DFT results

| Compound | Space group | Theory | Incompressibility [GPa] | measured |
|---|---|---|---|---|
| wurtzite GaAs | - | r2SCAN+rVV10 | 75 | GaAs (F-43m): bulk modulus 75.5 GPa |
| cubic K₂SnCl₆ | Fm3̄m | r2SCAN+rVV10 | 20 | bulk modulus 14.3 GPa |